LiLaCdAs2 (#47) by rSCAN → theoretical electronic band gap 0.0 eV
LiBiS2 (P4/mmm) by PBE+D3(BJ) → theoretical electronic band gap 0.0 eV